The (11-20) face of BaRhCu2 (R-3m) (t_film = 8.5 Å) was studied in SCAN+rVV10 (remark: doubtful: it includes the strain energy of another functional's geometry), where its surface energy equals 1.24 J/m2.
Within r²SCAN, the (100) face of RuSnSe (P21/c) (t_film = 11.8 Å) is found to have a surface energy of 0.81 J/m2.
The (100) face of GaAs (P42/mnm) (t_film = 6.9 Å) was studied in HSE, where its surface energy equals 0.43 J/m2. In the lab, GaAs (F-43m) shows a surface energy of 0.87 J/m² ((110) face, fracture energy, fracture experiments).
The (100) face of Cs3TaO4 (I-42m) (t_film = 15.3 Å) was studied in r²SCAN+D3(BJ)-ATM, where its surface energy equals 0.34 J/m2.
The (11-20) surface of HfTi3Bi2P2 (P3m1) (7.3 Å film) was studied in MACE-MPA-0 (machine-learned potential), where its surface energy equals 1.32 J/m2.
Within GGA-PBEsol, the (110) face of In6HgTe4 (P-1) (t_film = 12.1 Å) is found to have a surface energy of 0.29 J/m2.
The (010) face of La6GeTe3S2 (C2/m) (t_film = 19.3 Å) was studied in SevenNet-l3i5 (machine-learned potential), where its surface energy equals 0.56 J/m2.
Within r²SCAN+SOC, the (110) face of Au13Cu2 (P-1) (t_film = 7.9 Å) (remark: doubtful: it includes the strain energy of another functional's geometry) is found to have a surface energy of 1.15 J/m2.
The (001) surface of IrAl3 (Cmcm) (16.9 Å film) was studied in vdW-DF2 (remark: doubtful: it includes the strain energy of another functional's geometry), where its surface energy equals 1.33 J/m2.
Within PET-OMat-S (machine-learned potential), the (10-10) face of In2AlAs3 (P63mc) (t_film = 3.6 Å) is found to have a surface energy of 0.39 J/m2.
The (10-11) surface of Ba2Ca7 (P-31m) (10.1 Å film) was studied in optB88-vdW, where its surface energy equals 0.72 J/m2.
The (100) face of SrScP (P4/nmm) (t_film = 10.4 Å) was studied in GGA-PBEsol, where its surface energy equals 0.88 J/m2.
Within GGA-PBEsol, the (010) face of PtNi2Cu3 (Cm) (t_film = 5.2 Å) is found to have a surface energy of 2.23 J/m2.
The (11-20) face of TiNbNi2Zn2 (P-3m1) (t_film = 8.5 Å) was studied in PET-OMat-S (machine-learned potential), where its surface energy equals 1.86 J/m2.
Within EAM (force field), the (010) face of AuCu4 (Immm) (t_film = 7.1 Å) is found to have a surface energy of 1.46 J/m2. As measured, Cu0.8Au0.2 (alloy) has a mean surface energy of 1.16 J/m² (1123 K).
Within HSE, the (0001) face of Bi2S3 (R-3c) (t_film = 6.2 Å) is found to have a surface energy of 0.30 J/m2.
Within WC, the (110) surface of PdAu8 (I4/mmm) (12.2 Å film) (remark: doubtful: it includes the strain energy of another functional's geometry) is found to have a surface energy of 1.43 J/m2.
Within PET-OMat-S (machine-learned potential), the (010) face of KAuCl2 (C2/m) (t_film = 14.8 Å) is found to have a surface energy of 0.09 J/m2.
Within GGA-PBEsol, the (110) face of Ta2WMn (Fm-3m) (t_film = 8.8 Å) is found to have a surface energy of 3.12 J/m2.
Within HSE, the (100) face of Y2Pd2In (P4/mbm) (t_film = 11.5 Å) (remark: doubtful: it includes the strain energy of another functional's geometry) is found to have a surface energy of 1.35 J/m2.
Within r²SCAN, the (001) face of Y2Se3 (Fddd) (t_film = 6.0 Å) is found to have a surface energy of 0.58 J/m2.
The (001) face of KAuCl4 (P21/c) (t_film = 18.1 Å) was studied in PET-OMat-S (machine-learned potential), where its surface energy equals 0.08 J/m2.
The (101) surface of W2Cr (I4/mmm) (11.6 Å film) was studied in DFT-LDA (remark: doubtful: it includes the strain energy of another functional's geometry), where its surface energy equals 4.06 J/m2.
Within mBEEF, the (001) face of CaCO3 (P-1) (t_film = 6.2 Å) (remark: doubtful: it includes the strain energy of another functional's geometry) is found to have a surface energy of 0.41 J/m2. In experiments on CaCO3 (R-3c), the surface energy is 0.23 J/m² (experimental).